DFT results

HSE06 on r2SCAN geometries predicts that an In atom (bonded to 5 O; to 6 O without the defect; 3.39 Å from the defect) at interstitial H (charge -1; as a hydroxyl; nearest metals Ga at 2.3 Å, Ga at 2.4 Å, Ga at 3.0 Å, Ga at 3.0 Å and Ga at 3.1 Å) in amorphous InGaZnO4 of low density (5.53 g/cm³) (remark: such values missed their lab check, which had only other elements; a learned potential made the glass; metals trap two of the electrons, and in HSE06 such forms are almost never as stable as charge +1; includes a lasting rearrangement of the glass) has a ¹¹⁵In quadrupolar coupling constant C_Q of -119 MHz.